low-density a-InGaZnO4 model with ρ = 4.75 g·cm⁻³, O atom (bonded to 1 Ga and 2 Zn at 1.86 to 1.94 Å), pristine, quenched model 5 by HSE06 on r²SCAN geometries (remark: such values missed their lab check; a learned potential made the glass) → ¹⁷O C_Q 3.50 MHz